Calculated properties

ordered W0.5Mo0.5 in Cmmm, (100) surface, 11.1-Å-thick slab | r²SCAN (remark: doubtful: it includes the strain energy of another functional's geometry) | surface energy: 3.9 J/m²
SnGe2 in P3m1, neutral Sn vacancy (site 2 of 2), 24-atom cell | LDA | density of states within about 0.4 eV of the Fermi level: 0.303 states/eV per atom
Mg2Zn in P-62m, (10-10) surface, 4.6 Å film | WC | density of states within about 0.2 eV of the Fermi level: 0.556 states/eV per atom
WSi2, (110) film, about 9 Å thick, with Mo for the outermost W | PBE | density of states within about 0.2 eV of the Fermi level: 0.469 states/eV per atom
fluorite CaF2, (111) surface, 9.4-Å-thick slab | HSE06@PBE | electron affinity: 1.1 eV
B4 MgSe, (10-10) surface, 14.6-Å-thick slab | PBE+D3(BJ) | electron affinity: 3.6 eV
Zn2SSe in R3m, (11-20) surface, 7.8 Å film | PBEsol | theoretical band gap: 2.2 eV
InAlO3 in Cm | PBEsol | electron effective mass: 0.26 electron masses